Calculated properties

Crystal & Symmetry & System & Theory & Remark & Result \\
\hline
sphalerite zinc telluride & - & V_Te, charge state +2, free-carrier scattering neglected, defect concentration 1 × 10²⁰ cm⁻³ & PBEsol (partly with r2SCAN force constants) + T-matrix and Boltzmann transport & the same calculation in r2SCAN missed its lab check on dopants that give free carriers; the defect's scattering is probably a little low; a lower structure may have been missed; this charge state may not be the stable one & reduction of the lattice thermal conductivity at 300 K 70 %; added thermal resistivity at 300 K 110 m K/kW \\
zinc-blende gallium phosphide & F-43m & Os$_{Ga}$ center, charge 0, spin 1/2, about C3v symmetry, nucleus: P with 4 Ga at 2.36 Å, 6.0 Å from the atom with the most spin, mean of 3 alike & r2SCAN on HSE06 geometries & - & net spin on the atom (in its Voronoi cell) 0.022 electrons \\
O vacancy with added N near the interface of monoclinic HfO$_2$(001) on amorphous SiO$_2$ & - & distance to interface 1 = 1.5 Å, in m-HfO$_2$ & HSE06 & one site in one model; this method missed its lab check & isotropic N-14 hyperfine coupling of the atom with the most spin (charge state +2) 20.9 MHz \\
niobium disilicide (NbSi$_2$) & P6$_2$22 & V dissolved, Δμ$_i$ ≤ 0 and vacancy E$_f$ ≥ 0 as the only bounds on the rich limits, no limits from other compounds & optB86b-vdW on r2SCAN geometries & the same calculation in r2SCAN missed its lab check; this route is in doubt & equilibrium activation energy of diffusion by Nb vacancies, from its most stable site (Nb-rich) 8.35 eV; equilibrium activation energy of diffusion by Nb vacancies, from its most stable site (Si-rich) 6.76 eV \\
amorphous ternary oxide containing indium and zinc in a mole ratio of 2 to 1 & - & O atom (bonded to 2 In and 1 Zn; 3.10 Å from the defect) at interstitial H (charge +1; as a hydroxyl; nearest metals In at 2.6 Å, In at 2.7 Å, In at 3.0 Å, In at 3.1 Å and In at 3.1 Å) & r²SCAN & not checked against measurements; a learned potential made the glass; includes a lasting rearrangement of the glass; without the cell's charged background, about 0.2 eV higher per unit of positive charge; with the core hole its sign may differ & initial-state O 1s binding-energy shift (relative to its element's mean in the defect-free film) -0.19 eV; initial-state O 1s binding-energy shift (relative to the same atom without the defect) -0.05 eV \\
transition state of the gas-phase ligand exchange Ir(Me-amd)(CO)2 + AlCl3 → IrCl(CO)2 + Al(Me-amd)Cl2 & - & singlet path, step 1 of 2; Me-amd: N,N'-dimethylacetamidinate & ωB97X-D3(BJ) & - & Ir-N distance (bond that the reaction breaks) 2.09 Å; Ir-N Mayer bond order (bond that the reaction breaks) 0.57; Al-Cl distance (bond that the reaction breaks) 2.17 Å; Al-Cl Mayer bond order (bond that the reaction breaks) 0.87; Ir-Cl distance (bond that the reaction forms) 2.59 Å; Ir-Cl Mayer bond order (bond that the reaction forms) 0.32 \\
amorphous ternary oxide containing gallium and zinc in a mole ratio of 1 to 2 & - & Ga atom (bonded to 4 O; 3.07 Å from the defect) at an O vacancy holding one H (charge -1; as H on metal; the missing O was bonded to 1 Ga and 3 Zn; nearest metals Zn at 1.8 Å, Zn at 1.9 Å, Zn at 1.9 Å, Ga at 2.3 Å and Zn at 3.2 Å) & r²SCAN & not checked against measurements; a learned potential made the glass; metals trap two of the electrons, and in HSE06 such forms are almost never as stable as charge +1; without the cell's charged background, about 0.2 eV higher per unit of positive charge; with the core hole its sign may differ & initial-state Ga 1s binding-energy shift (relative to its element's mean in the defect-free film) 0.04 eV; initial-state Ga 1s binding-energy shift (relative to the same atom without the defect) -0.04 eV \\
wet chemical oxidation of the Ga-N bond in GaN (cluster model GaCl$_2$(H$_2$O)-NH$_2$) by aqueous Br$_2$ & - & with 3 extra water molecules treated explicitly, 1 mol L⁻¹ etchant, oxidation via a multistep mechanism & ωB97M-V/SMD//B3LYP-D4 & this method missed its lab check; the vibrations don't confirm a saddle; includes the metal's uptake of water; the metal may hold too few waters & electronic energy of the second transition state relative to the separated reactants (Br-Br breaks) -18.9 kJ/mol; electronic energy of the fourth transition state relative to the separated reactants (Ga-N breaks) -22.6 kJ/mol \\
hydrogen loss from adsorbed cyclo[CH$_2$CH$_2$CH$_2$CH$_2$CH$_2$CH$_2$CH$_2$CH$_2$] forming cyclo[CH$_2$CH$_2$CH$_2$CH$_2$CH$_2$CH$_2$CH$_2$CH]* and H* on Al/Cu-terminated θ-CuAl$_2$(101) & - & - & harmonic transition-state theory on RPBE//rev-vdW-DF2 & - & log10 of the backward rate constant in s⁻¹ (300 °C, per site at unit coverages) 0.8; log10 of the reaction probability per collision from the gas (300 °C) -21.9 \\
the transition state of the gas-phase protolysis BI2CH3 + HI → BI3 + CH4 & - & singlet path & ωB97X-D3(BJ) & - & B-C distance (breaking bond) 1.71 Å; B-C Mayer bond order (breaking bond) 0.85; H-I distance (breaking bond) 1.86 Å; H-I Mayer bond order (breaking bond) 0.46; B-I distance (forming bond) 2.45 Å; B-I Mayer bond order (forming bond) 0.68 \\
monoclinic hafnium oxide & P2$_1$/c & (W$_{Hf}$–Y$_{Hf}$) defect complex, charge 0, spin 1/2, about C1 symmetry, nucleus: O with 1 W at 2.11 Å and 3 Hf at 2.17 to 2.27 Å, 2.11 Å from the atom with the most spin & r2SCAN on HSE06 geometries & - & quadrupole coupling eQVzz/h of ¹⁷O -2.24 MHz; net spin on the atom (in its Voronoi cell) 0.039 electrons \\
gas-phase dissociation BMe3(PMe3) → BMe2(PMe3) + CH3 & - & - & r2SCAN-D4//ωB97X-D3(BJ) & not checked against measurements & bond dissociation energy at 0 K 3.23 eV \\